A 2D slab of HfW2S3Se3 was studied in HSE06@PBE, where its ionization energy equals 5.8 eV.

Within HSE, a 2D slab of ordered InTe0.5Se0.5 (+3% biaxial strain in its plane) (remark: doubtful) is found to have an ionization energy of 6.2 eV.